{"formula": "N diffusion along the coincidence interface of Cu(111) with Ta-terminated trigonal Ta2N(0001)", "case": "commensurate 13:9 interface supercell, rotated 13.9°, Ta2N strained -1.2%/-1.2%", "xc": "r2SCAN", "remark": "this method missed its lab check; an idealized interface; some host atoms leave their sites in the lowest form; may depend on the cell's width", "interstitial N migration energy along [-101] [eV]": 1.26, "interstitial N migration energy along [1-21] [eV]": 1.26}
{"formula": "N diffusion along the coincidence interface of Cu(111) with O-terminated α-quartz SiO2(0001)", "case": "matched at 4:1 surface cells, rotated by 0°, SiO2 strained by 2.8% and 2.8%", "xc": "RPBE", "remark": "the same calculation in r2SCAN missed its lab check; an idealized interface; some host atoms leave their sites in the lowest form", "interstitial N migration energy along [-101] [eV]": 0.49, "interstitial N migration energy along [1-21] [eV]": 0.49}
{"formula": "N diffusion along the coincidence interface of Cu(111) with N-terminated WC-type TaN(0001)", "case": "commensurate 4:3 interface supercell, rotated 30°, TaN strained -0.6%/-0.6%", "xc": "PBEsol", "remark": "the same calculation in r2SCAN missed its lab check; an idealized interface", "interstitial N migration energy along [-101] [eV]": 1.10, "interstitial N migration energy along [1-21] [eV]": 1.10}
{"formula": "N diffusion along the Σ3 (111)[1-10] symmetric tilt grain boundary in bcc Mo", "xc": "r2SCAN", "remark": "this method missed its lab check", "interstitial N migration energy along [1-10] [eV]": 1.89, "interstitial N migration energy along [11-2] [eV]": 1.93}